| compound | space group | case | functional | remark | result |
|---|---|---|---|---|---|
| Ga₂SiTe (001) surface | I4̄2d | outermost layer a half-occupied layer of Ga, subsurface SiTe | r²SCAN+rVV10 | - | bulk CBM minus lowest unoccupied surface-state energy 0.38 eV; isotropic surface stress f (tensile positive) 0.3 N/m |
| orthorhombic Sb2Se3 | Pnma | As on Sb's site, site 4c at 0.36 0.25 0.96, in the growth that favours it most | r²SCAN+rVV10 with HSE06 band edges | - | ΔH_f (E_F = E_VBM + E_g/2) 0.09 eV |
| Pb₄ZrTi₃O₁₂ | I4mm | Tl_Pb | r²SCAN with HSE06 band edges | further charges may be stable | (+/−) CTL above the VBM 0.74 eV; (+/−) CTL below the CBM 2.59 eV |
| BaB₂Se₄ | Cc | Baᵢ | r²SCAN+rVV10 with HSE06 band edges | further charges may be stable | no. of unpaired e⁻ (charge +2) 0.00; no. of unpaired e⁻ (charge +1) 1 |
| PbGd₂Br₂ | P3̄m1 | - | hybrid DFT (HSE06) | - | calculated band gap of the monolayer 0.35 eV |
| Hf₂ON₂ | P1 | V_N, site 1a at 0.98 0.2 0.92 | r²SCAN with HSE06 band edges | further charges may be stable | (3+/2+) CTL above the VBM 1.24 eV; (3+/2+) CTL below the CBM 1.92 eV; (2+/+) CTL above the VBM 1.86 eV; (2+/+) CTL below the CBM 1.31 eV |
| β-Bi₂O₃ (100) surface | - | outermost layer O, subsurface Bi and O | DFT (r2SCAN) | - | occupied surface-state energy relative to the VBM 0.17 eV; isotropic surface stress f (tensile positive) 0.0 N/m |
| baddeleyite-type HfO₂ | - | N_O–Sn_Hf pair | PBE0 | - | (4+/2+) CTL above the VBM 1.53 eV; (2+/+) CTL above the VBM 2.08 eV; (+/−) CTL above the VBM 2.10 eV |